wurtzite indium nitride (P6_3mc); DFT (r2SCAN); unit-cell parameter a 3.551 Å; c lattice constant 5.728 Å [lab value: a = 3.53, c = 5.69 Å]
LaTi3Si4 (Pm), Sb substituting for Si (site 3 of 4), 6.25% Sb; DFT (r2SCAN); unit-cell parameter a 5.284 Å; lattice constant b 3.762 Å; c lattice constant 7.230 Å; ⟨d_NN⟩ (dopant site, 9-fold coordination) 2.843 Å; relative variation of the volume per atom 0.798 %